DFT results

1. monoclinic AuPd4Ba7 in Cm, No. 8: DFT (r2SCAN) main component Vzz of the EFG tensor at Au 8.37 ×10²¹ V/m², Au quadrupolar asymmetry parameter ηQ 0.45, absolute value of the nuclear quadrupole coupling constant of gold 111 MHz, highest pure quadrupole resonance frequency of gold 57.1 MHz
2. monoclinic AuY6Se5 in C2/m, No. 12: DFT (r2SCAN) main component Vzz of the EFG tensor at Au 3.93 ×10²¹ V/m², Au quadrupolar asymmetry parameter ηQ 0.46, absolute value of the nuclear quadrupole coupling constant of gold 52.0 MHz, highest pure quadrupole resonance frequency of gold 26.9 MHz
3. orthorhombic PtCr3B3 in Cmcm, No. 63: DFT (r2SCAN) main component Vzz of the EFG tensor at Pt 16.6 ×10²¹ V/m², Pt quadrupolar asymmetry parameter ηQ 0.90
4. orthorhombic HgNaAsO4 in Cmcm, No. 63: DFT (r2SCAN) main component Vzz of the EFG tensor at Hg -46.2 ×10²¹ V/m², Hg quadrupolar asymmetry parameter ηQ 0.42
5. tetragonal AlAuAg in I4mm, No. 107: DFT (r2SCAN) main component Vzz of the EFG tensor at Au -14.2 ×10²¹ V/m², Au quadrupolar asymmetry parameter ηQ 0.00, absolute value of the nuclear quadrupole coupling constant of gold 188 MHz, highest pure quadrupole resonance frequency of gold 94.1 MHz
6. tetragonal IrFe4Hf5 in P4/mmm, No. 123: DFT (r2SCAN) main component Vzz of the EFG tensor at Ir -8.50 ×10²¹ V/m², Ir quadrupolar asymmetry parameter ηQ 0.54, absolute value of the nuclear quadrupole coupling constant of iridium 168 MHz, highest pure quadrupole resonance frequency of iridium 87.9 MHz
7. monoclinic Os2TlKO8 in C2/m, No. 12: DFT (r2SCAN) main component Vzz of the EFG tensor at Os -16.2 ×10²¹ V/m², Os quadrupolar asymmetry parameter ηQ 0.40, absolute value of the nuclear quadrupole coupling constant of osmium 337 MHz, highest pure quadrupole resonance frequency of osmium 173 MHz
8. monoclinic AuSrTeO6 in C2, No. 5: DFT (r2SCAN) main component Vzz of the EFG tensor at Au -9.64 ×10²¹ V/m², Au quadrupolar asymmetry parameter ηQ 0.72
9. Y3Rh8Pt in R-3m: DFT (r2SCAN) main component Vzz of the EFG tensor at Pt -19.6 ×10²¹ V/m², Pt quadrupolar asymmetry parameter ηQ 0.00
10. tetragonal ZnAuTi2 in P4/mmm, No. 123: DFT (r2SCAN) main component Vzz of the EFG tensor at Au -24.9 ×10²¹ V/m², Au quadrupolar asymmetry parameter ηQ 0.00
11. orthorhombic AuY2As in Cmcm, No. 63: DFT (r2SCAN) main component Vzz of the EFG tensor at Au -38.7 ×10²¹ V/m², Au quadrupolar asymmetry parameter ηQ 0.21, absolute value of the nuclear quadrupole coupling constant of gold 512 MHz, highest pure quadrupole resonance frequency of gold 258 MHz
12. Ca3PtCu in Pmmn: DFT (r2SCAN) main component Vzz of the EFG tensor at Pt 13.4 ×10²¹ V/m², Pt quadrupolar asymmetry parameter ηQ 0.35